Calculated properties

ScGe2NbO8 [I-4] was studied in PET-MAD-S 1.6+D3(BJ) (machine-learned potential), where its cell volume per atom equals 10 Å³ per atom.